Calculated properties

* Σ5 (210)[001] symmetric tilt grain boundary in fcc Ir, pulled along its normal at 0 K with the lateral lattice held, 30-site bicrystal 3.9 Å across at its narrowest with boundaries 13 Å apart, 450 eV cutoff, strain counted from the clean bicrystal's length: DFT-r2SCAN (remark: a rearranged structure's, as it gave way in part first, so it may depend much on the loading steps) distance between the Ir-Ir neighbours that the load stretches most (at the highest stress) 3.95 Å, radius of the largest void, to the nearest nucleus (at the highest stress) 2.1 Å, largest lateral slip between neighbouring atoms (at the highest stress) 1.1 Å